tetragonal Ti$_{2}$NiZn (space group No. 99) / DFT-r2SCAN / interband ε2 (3 eV): 19 / interband ε2 (5 eV): 8.6
hexagonal Mn$_{2}$GeC (space group No. 194) / DFT-r2SCAN / interband ε2 (3 eV): 20 / interband ε2 (5 eV): 12
monoclinic ScHf$_{5}$N$_{6}$ (space group No. 12) / DFT-r2SCAN / interband ε2 (3 eV): 0.51 / interband ε2 (5 eV): 2.6
tetragonal SrMg$_{2}$PtAu (space group No. 107) / DFT-r2SCAN / interband ε2 (0.5 eV): 32 / interband ε2 (0.75 eV): 43 / interband ε2 (1 eV): 37 / interband ε2 (1.25 eV): 20 / interband ε2 (1.5 eV): 14 / interband ε2 (2 eV): 13